Computed values

SrCaP4O8 (space group Cm) was studied in SCAN+rVV10, where its energy at which optical absorption first reaches 10 per micrometre equals 3.865 eV, its reflectance (589 nm) equals 10.92 %, its refractive index n (λ = 589 nm) equals 1.987, its extinction coefficient at 589 nm equals 0.000, its refractive index n (λ = 193 nm) equals 2.193 and its extinction coefficient at 193 nm equals 0.508.
SrZnF4 (space group I41/a) (+0.5% biaxial strain in the (100) plane) was studied in r²SCAN, where its energy at which optical absorption first reaches 10 per micrometre equals 7.089 eV, its reflectance (589 nm) equals 3.744 %, its refractive index n (λ = 589 nm) equals 1.480, its extinction coefficient at 589 nm equals 0.000, its refractive index n (λ = 193 nm) equals 1.658 and its extinction coefficient at 193 nm equals 0.087. As measured, unstrained SrZnF4 (I41/a) has a refractive index of 1.455 (at 589 nm).